Computed values

4H-SiC, Sc<sub>Si</sub>-H<sub>i</sub> pair, 4H polytype, charge 0, Cs symmetry, atom: the defect's H, with 1 C as neighbours; DFT (r2SCAN); on-site force constant along the stiffest axis (all other atoms fixed): 33.9 eV/Å²; self-force constant along the middle principal axis with the rest of the lattice frozen: 3.65 eV/Å²; self-force constant along the softest principal axis with the rest of the lattice frozen: 3.28 eV/Å²; H − D isotopic difference in harmonic zero-point vibrational energy (ZPVE): 88 meV
a-SiO<sub>2</sub> (4.1 OH/nm²), reaction C3H9Si* + H2 → C3H10Si + H* at a full inhibitor layer of hexamethyldisilazane (bound by SiMe3(NHSiMe3) + H* → SiC3H9* + SiC3H11N; 2.8 per nm²), simulation cell cross-section 1.45 nm²; ωB97M-V//r2SCAN+rVV10 (remark: r2SCAN+rVV10 missed its lab check on layers' densities and losses; one patch of a glass that a learned potential made; the slab has a lower form); activation energy from the adsorbed state: 2.63 eV; saddle-point energy relative to the isolated reactants: 2.59 eV; ΔE<sub>r</sub> for forming the adsorbed products from the non-interacting reactants: 0.84 eV; overall reaction energy, separated reactants to separated products: 1.29 eV; by-product desorption energy: 0.46 eV
an O vacancy in amorphous InGaZnO4, 168-atom sample no. 2, Fermi level at the conduction band minimum, against ½O2; hybrid DFT (HSE06) (remark: a learned potential made the glass; not checked against measurements); combined formation (lowest) and long-range migration energy, E<sub>f</sub> + E<sub>b</sub>, in the +2 charge state: 3.42 eV
gas-phase ion-pair formation e⁻ + W(tBu)F5 → W(tBu)F4⁺ + F⁻ + e⁻; ωB97M-V//ωB97X-D3(BJ) (remark: not checked against measurements); thermodynamic energy threshold E<sub>thr</sub> at 0 K: 8.77 eV
regular Hf-O bond near the interface of orthorhombic Hf0.5Zr0.5O2(100) on amorphous SiO2, 0.2 Å into the orthorhombic Hf0.5Zr0.5O2 from interface 1, total charge 0, reaction: among the atoms of Hf-O + H2O, a step that breaks Hf-O, O-Si and O-H and forms O-H; RPBE + transition-state theory with a kT/h prefactor (remark: one path at one site in one model; a more direct path may be much lower; not checked against measurements); log10(k<sub>f</sub>/s⁻¹) with zero-point energy correction at 125 °C: 2.8; log10(k<sub>f</sub>/s⁻¹) with zero-point energy correction at 400 °C: 7.2; zero-point-corrected log10 of the reverse reaction rate in s⁻¹ at 125 °C: 4.3; zero-point-corrected log10 of the reverse reaction rate in s⁻¹ at 400 °C: 8.0
gas-phase reaction Al(CH2CHCH2)(N(CH3)2)2 → AlH(CH2CHCH2)(N(CH3)2) + CH3NCH2; transition-state theory on ωB97M-V//PBE0-D3(BJ) with Lindemann falloff (remark: this method missed its lab check on main-group rates); log10 of the rate constant in s⁻¹ at 300 °C in 100 Pa of N<sub>2</sub>: -2.7
SiH<sub>2</sub>Cl<sub>2</sub> adsorbed on hydroxylated rutile SnO<sub>2</sub>(110), with 4.7 terminal OH and 4.7 bridging OH per nm², coverage 0.78 × 10¹⁴ cm⁻², molecular state; ωB97M-V//r2SCAN+rVV10 (remark: not checked against measurements; depends on the slab's thickness); electronic adsorption energy ΔE<sub>ads</sub>, exothermic negative: -0.47 eV
Si2ON2 [Cmc21], interstitial K; DD-RSH-CAM; nearest-neighbour distance d<sub>NN</sub> of K (neighbour: O), charge +1: 2.42 Å
a 3-atom Mo cluster on bare InP(110), lowest form found, including any reaction with the surface; rev-vdW-DF2 (remark: the same calculation in r2SCAN+rVV10 missed its lab check; may include a change of the surface itself; an atom lies within the surface; it reacts with the surface, and a lower structure may well be missing); average adatom–adatom binding energy per atom of the cluster, isolated-adatom reference (positive = attractive): 1.30 eV; energy per atom relative to the bulk metal: 1.11 eV; binding energy per atom relative to free atoms (positive = bound): 5.65 eV
Pca21-phase HfO<sub>2</sub> doped with 12.5% Al and 6.25% Ti (cation-site basis) and containing 3.12% compensating O vacancies (O-site basis), σ = 0, Hf<sub>26</sub>Al<sub>4</sub>Ti<sub>2</sub>O<sub>62</sub> SQS (one configuration), monodomain, direction 1 = longest axis, direction 3 = +P defined from the fluorite structure; DFT (PBEsol) (remark: not checked against measurements; the polar phase is strongly distorted; uncertain, as one strain is very soft); piezo coefficient d33: -5.7 pm/V; piezo coefficient d31: -5.5 pm/V; piezo coefficient d32: -1.6 pm/V; piezo coefficient d15: -8.6 pm/V; piezo coefficient d24: 9.5 pm/V
perovskite CaTiO3 with 1 Y for Ti and 1 Ta for Ti in 8 formula units, lowest arrangement found, stress-free, space group P1, pseudocubic axes a ≤ b ≤ c; PBEsol on r2SCAN+rVV10 geometries (remark: not checked against measurements); average tantalum Born charge along a: 7.67 e; avg. Ta Born effective charge (BEC, bb component): 7.90 e; mean Ta Born charge Z* parallel to the c axis: 6.27 e; average yttrium Born charge along a: 4.69 e; avg. Y Born effective charge (BEC, bb component): 4.74 e; mean Y Born charge Z* parallel to the c axis: 4.44 e
the aqueous equilibrium [Cu(H2O)6]²⁺ + C3H4N2 ⇌ [Cu(C3H4N2)(H2O)4]²⁺ + 2 H2O, ligand, in any protonation state: imidazole; PBE0-D3(BJ)/SMD//B3LYP-D4 with 12 explicit outer waters (remark: the same calculation in ωB97M-V/SMD missed its lab check; the method's mean absolute error on like measurements is 2.2 log units); log10 of the association constant at 25 °C: 7.6
F-terminated α-Al<sub>2</sub>O<sub>3</sub>(0001) (15.3 F/nm²), reaction Al(C2H5)2* + F* → Al vacancy + AlF(C2H5)2(g) at a top Al atom (originally bonded to 3 O and 3 F), 1.37 nm^2 surface supercell; r2SCAN+rVV10 (remark: not checked against measurements); etch product desorption energy: 2.01 eV
Mo at the Ru(0001)/TiN(111) coincidence interface with N-terminated TiN, A = 1.01 nm² per solute, coincidence lattice of 16:13 surface meshes, azimuthal rotation 13.9°, TiN strained by 0.3% and 0.3%; DFT (r2SCAN) (remark: not checked against measurements; an idealized interface, with no sites tried inside the TiN); ΔE<sub>seg</sub> (free surface) for a solute moving from a bulk Ru substitutional site onto the Ru fracture surface, negative if bound: -0.41 eV
a-HfO<sub>2</sub> (6.7 OH/nm²), reaction O-H* + Hf(NMe2)4 → O-Hf(NMe2)3* + HNMe2 (Hf(NMe2)4 = tetrakis(dimethylamido)hafnium) at a full inhibitor layer of methoxytrimethylsilane (bound by SiMe3(OMe) + H* → SiC3H9* + CH4O; 2.5 per nm²), less one molecule per cell,, simulation cell cross-section 1.19 nm²; HSE06-D3(BJ)//r2SCAN+rVV10 (remark: not checked against measurements; one patch of a glass that a learned potential made); ΔE<sub>r</sub> for forming the adsorbed products from the non-interacting reactants: -1.73 eV; overall reaction energy, separated reactants to separated products: -1.64 eV
niobium trialuminide (Al₃Nb) [I4/mmm], Cl-for-Al substitution, Wyckoff position 2b (Al), D0_22 phase; PBEsol + defect scattering theory (remark: not checked against measurements; only the initial slope, as a whole at.% may add far less; may not be converged with the cell's size); average residual resistivity per at.% over crystal directions, dilute limit: 105 μΩ cm per at.%